1. LuIn2Al [P4/mmm], same cell size and shape as LuIn2Ga: PET-MAD-S 1.6 (machine-learned potential) polycrystalline shear modulus in the Voigt-Reuss-Hill approximation 35.70 GPa, isotropic Young's modulus in the Voigt–Reuss–Hill (VRH) scheme 90.16 GPa, elastic stiffness coefficient c11 108.3 GPa, elastic stiffness coefficient c12 47.55 GPa, elastic stiffness coefficient c13 39.60 GPa, elastic stiffness coefficient c33 100.6 GPa
2. Ga3Te2Se, 2D form, +4.5% in-plane biaxial strain: r2SCAN+rVV10 calculated lowest direct bandgap 1.280 eV
3. AgCu2Sb [F-43m], at p = 2 GPa: r²SCAN atomic volume 16.3 Å³/atom
4. ordered PbS0.25Se0.5Te0.25 [Pm]: r2SCAN+rVV10 mass density 7.878 g/cm³, mean distance to the closest neighbouring atom 2.949 Å, lattice parameter a 4.417 Å, cell parameter along the b axis 4.373 Å, unit cell dimension c 12.51 Å, lattice angle β of the conventional cell 90.60 °